First-principles data

a-InGaZnO4 at a low density of 5.24 g/cm³, O atom (bonded to 3 In; 3.49 Å from the defect) at an O vacancy (charge +2; the missing O was bonded to 3 In and 1 Zn; nearest metals In at 2.4 Å, In at 2.6 Å, Zn at 2.8 Å, In at 3.2 Å and Zn at 3.3 Å); LAK on r2SCAN geometries (remark: such values missed their lab check; a learned potential made the glass; includes a lasting rearrangement of the glass); quadrupole coupling C_Q of ¹⁷O: 5.44 MHz